Simulation summary

[G0W0@r2SCAN, with spin-orbit coupling where it matters, averaged at 300 K, over all directions] monoclinic CuO8W2Y (No. 13), start: r²SCAN, carriers: electrons: mean electron mass by G0W0 = 2.48 mₑ
[G0W0@r2SCAN, with spin-orbit coupling where it matters, averaged at 300 K, over all directions] orthorhombic Lu2Te3 (No. 70), start: r²SCAN, carriers: electrons: mean electron mass by G0W0 = 0.32 mₑ
[G0W0@r2SCAN, with spin-orbit coupling where it matters, averaged at 300 K] ilmenite-type GeMgO3 (No. 148), start: r²SCAN, carriers: electrons: mean electron mass by G0W0 = 0.35 mₑ
[G0W0@r2SCAN, with spin-orbit coupling where it matters, averaged at 300 K] tetragonal AgGaS4Zn2 (No. 121), start: r²SCAN, carriers: electrons: mean electron mass by G0W0 = 0.19 mₑ
[G0W0@r2SCAN, with spin-orbit coupling where it matters, averaged at 300 K, over all directions] trigonal Ga2Mg2SSe4 (No. 164), start: r²SCAN, carriers: electrons: mean electron mass by G0W0 = 0.18 mₑ
[G0W0@r2SCAN, with spin-orbit coupling where it matters, averaged at 300 K, over all directions] hexagonal AgPSr (No. 194), start: r²SCAN, carriers: electrons: mean electron mass by G0W0 = 0.11 mₑ